{"compound": "rhombohedral calcium zirconium borate", "space_group": "R-3", "method": "r2SCAN, quasi-harmonic to first order", "direction-averaged linear expansion coefficient αL(300 K) computed with the r2SCAN functional [×10⁻⁶ K⁻¹]": 5.9, "r2SCAN average linear TEC in the range 300–1000 K [×10⁻⁶ K⁻¹]": 7.1, "Grüneisen γ (300 K, r²SCAN)": 0.84, "isochoric temperature derivative of pressure at 300 K from r2SCAN [MPa/K]": 1.97, "linear thermal expansion coefficient along the a axis at 300 K (r2SCAN) [×10⁻⁶ K⁻¹]": 1.8, "r2SCAN lattice thermal expansion coefficient (1/b)(db/dT) at 300 K [×10⁻⁶ K⁻¹]": 1.8}
{"compound": "cubic Hf3TaNi2", "space_group": "Fd-3m", "method": "r2SCAN, quasi-harmonic to first order", "direction-averaged linear expansion coefficient αL(300 K) computed with the r2SCAN functional [×10⁻⁶ K⁻¹]": 7.5, "r2SCAN average linear TEC in the range 300–1000 K [×10⁻⁶ K⁻¹]": 7.9, "Grüneisen γ (300 K, r²SCAN)": 1.48, "isochoric temperature derivative of pressure at 300 K from r2SCAN [MPa/K]": 3.52}
{"compound": "tetragonal MnCrN2", "space_group": "P4/mmm", "method": "r2SCAN, quasi-harmonic to first order", "direction-averaged linear expansion coefficient αL(300 K) computed with the r2SCAN functional [×10⁻⁶ K⁻¹]": 6.8, "r2SCAN average linear TEC in the range 300–1000 K [×10⁻⁶ K⁻¹]": 8.2, "Grüneisen γ (300 K, r²SCAN)": 1.38, "isochoric temperature derivative of pressure at 300 K from r2SCAN [MPa/K]": 4.90}
{"compound": "θ-alumina", "space_group": "C2/m", "method": "r2SCAN, quasi-harmonic to first order", "direction-averaged linear expansion coefficient αL(300 K) computed with the r2SCAN functional [×10⁻⁶ K⁻¹]": 4.5, "r2SCAN average linear TEC in the range 300–1000 K [×10⁻⁶ K⁻¹]": 6.4, "Grüneisen γ (300 K, r²SCAN)": 0.96, "isochoric temperature derivative of pressure at 300 K from r2SCAN [MPa/K]": 2.70, "measured": "Al2O3 (phase not stated): linear thermal expansion coefficient = 6.5 10⁻⁶/K (ceramic, 298 to 423 K), Grüneisen parameter = 1.27"}
{"compound": "orthorhombic HfCu3", "space_group": "Pmmn", "method": "r2SCAN, quasi-harmonic to first order", "direction-averaged linear expansion coefficient αL(300 K) computed with the r2SCAN functional [×10⁻⁶ K⁻¹]": 12.3, "r2SCAN average linear TEC in the range 300–1000 K [×10⁻⁶ K⁻¹]": 12.7, "Grüneisen γ (300 K, r²SCAN)": 1.93, "isochoric temperature derivative of pressure at 300 K from r2SCAN [MPa/K]": 5.56}
{"compound": "cubic RbKLiFeF6", "space_group": "F-43m", "method": "r2SCAN, quasi-harmonic to first order", "direction-averaged linear expansion coefficient αL(300 K) computed with the r2SCAN functional [×10⁻⁶ K⁻¹]": 35.7, "Grüneisen γ (300 K, r²SCAN)": 1.90, "isochoric temperature derivative of pressure at 300 K from r2SCAN [MPa/K]": 5.18}